DFT results

We ran r2SCAN on tetragonal PdAg₂Au (I4/mmm) and found that its mean atoms-in-molecules (AIM) basin volume for Pd is 16.5 Å3, its mean atoms-in-molecules (AIM) basin volume for Ag is 15.6 Å3 and its mean atoms-in-molecules (AIM) basin volume for Au is 18.9 Å3.